Simulation summary

a film of BaCl2(100) (Pnma) on BaSnO3(100) (Pm-3m) was studied in r2SCAN+rVV10, where its W_sep equals 0.819 J/m^2, its shortest interfacial contact distance equals 2.55 Å and its interface dipole equals 1.70 eV. Within r2SCAN+rVV10, a film of AuSn(0001) (P63/mmc) on KPrO2(0001) (R-3m) (remark: this method failed a lab check: work of separation) is found to have a W_sep of 0.386 J/m^2. Within r2SCAN+rVV10 with HSE06 band edges, monolayer Bi2Te3 on Bi(0001) (remark: this method failed a lab check: a barrier's change between two contacts, against spectra) is found to have a p-type SBH of 1.40 eV. Cu2MgSiS4(010) (Pmn21) contacted by In(101) (I4/mmm) was studied in r2SCAN+rVV10 with HSE06 band edges (remark: this method failed a lab check: a barrier's change between two metals on one substrate), where its n-type SBH equals 1.53 eV and its p-type SBH equals 1.58 eV. Pd on CdS(10-10) was studied in r2SCAN, where its γ_int equals 0.631 J/m^2. Within r2SCAN+rVV10, a film of NiAl(110) (Pm-3m) on Ge(110) (Fd-3m) (remark: this method failed a lab check: work of separation) is found to have a W_sep of 2.06 J/m^2. a film of ZrB2(11-20) (P6/mmm) on Gd2Sn2O7(110) (Fd-3m) was studied in r2SCAN+rVV10, where its shortest interfacial contact distance equals 2.05 Å and its interface dipole equals 0.215 eV. W2N3 (C2/m) was studied in r2SCAN, where its heat of formation equals -0.4 eV atom⁻¹.